HSE06 gives the (11-20) surface of AgInAsI (R3m) (8.6 Å film) an electron affinity (EA) of 3.67 eV.
WC gives a 2D sheet of BiInPBr (with +2% equibiaxial strain applied in the sheet plane) (remark: doubtful) an electron affinity (EA) of 4.97 eV.
PBEsol gives the (001) face of trirutile-type lithium hexafluorotitanate (t$_{film}$ = 4.5 Å) an electron affinity (EA) of 3.60 eV.
HSE06@PBE predicts that the (110) face of aluminum antimonide (F$\bar{4}$3m, cubic) (t$_{film}$ = 4.4 Å) has an electron affinity (EA) of 3.48 eV. As measured, it has an electron affinity of 3.65 eV (single crystal, (110) face, photoelectric threshold minus gap).
PBE0@PBE predicts that the (110) surface of fluorite CdF2 (Fm-3m) (3.8 Å film) has an electron affinity (EA) of 3.73 eV. Experimentally, CdF2 (fluorite, Fm-3m) has an electron affinity of 4 eV (single crystal, photoemission yield).
r2SCAN predicts that a (100) slab of Zn$_2$Mg$_3$O$_5$ (~13 Å slab cut parallel to {211} of the cubic parent structure, with Sn occupying the outermost Zn sites) has an electron affinity (EA) of 4.26 eV.
HSE06@PBE predicts that a sheet of WMoSSe3 (Pmn21) (3 layers) (remark: doubtful) has an electron affinity (EA) of 3.32 eV.
HSEsol predicts that the (100) surface of SnSiO4 (I-4) (10.5 Å film) has an electron affinity (EA) of 5.00 eV.
PBE gives the (001) face of pyrite-type tin dioxide (t$_{film}$ = 5.1 Å) an electron affinity (EA) of 6.43 eV. Experimentally, SnO2 (rutile, P42/mnm) has an electron affinity of 4.5 eV (approximate, from conduction band minimum versus vacuum).
PBE gives the (11$\bar{2}$0) face of bismuth antimonide (R3m, rhombohedral) (t$_{film}$ = 11.2 Å) an electron affinity (EA) of 4.27 eV.
HSE06@PBE gives the (100) face of Hg$_2$MgTe$_3$ (I$\bar{4}$m2, tetragonal) (t$_{film}$ = 9.2 Å) an electron affinity (EA) of 3.94 eV.
r2SCAN predicts that the (110) surface of ZnO (F-43m) (9.7 Å film) has an electron affinity (EA) of 4.65 eV. Experiment gives ZnO (P63mc) an electron affinity of 4.35 eV (approximate).
HSE06 gives a sheet of Cu2WS2Se2 (Cmm2) (1 layer) (remark: doubtful) an electron affinity (EA) of 4.00 eV.
PBE predicts that the (001) surface of LiAlO2 (P41212) (7.8 Å film) has an electron affinity (EA) of 2.47 eV.
PBE gives a 2D sheet of 1T-hafnium diselenide (4 ML) an electron affinity (EA) of 5.08 eV.
PBE+D3(BJ) predicts that the (100) face of LaTeF (P4/nmm, tetragonal) (t$_{film}$ = 8.5 Å) has an electron affinity (EA) of 3.39 eV.
r2SCAN predicts that a (11$\bar{2}$0) slab of ZnCdS$_2$ (about 8 Å thick, orientation given in the ordered crystal's axes, with tellurium in place of the outermost sulfur) has an electron affinity (EA) of 3.42 eV.
r²SCAN+D4 predicts that the (100) face of Mg$_3$H$_2$Cl$_4$ (I4/mmm, tetragonal) (t$_{film}$ = 14.6 Å) has an electron affinity (EA) of 3.24 eV.
LDA predicts that a 2D sheet of ZrSSe (C2/m, monoclinic) (2 ML) has an electron affinity (EA) of 5.58 eV.
PBEsol predicts that the (10$\bar{1}$0) face of MgCd$_5$S$_5$Se (P31m, trigonal) (t$_{film}$ = 18.6 Å) has an electron affinity (EA) of 4.46 eV.
revPBE+D3(BJ) predicts that the (010) surface of CaMgSi (Pnma) (8.8 Å film) has an electron affinity (EA) of 3.08 eV.
LDA gives the (11-20) surface of GaAl2Sb3 (P3m1) (6.6 Å film) an electron affinity (EA) of 4.80 eV.
HSE06 gives a 2D sheet of antimony selenide (Pnma, orthorhombic) (4 ML) an electron affinity (EA) of 4.12 eV. Experimentally, Sb2Se3 (Pnma) has an electron affinity of 4.15 eV.
revPBE predicts that the (010) face of AlGa$_2$AsSb$_2$ (Imm2, orthorhombic) (t$_{film}$ = 8.5 Å) has an electron affinity (EA) of 3.63 eV.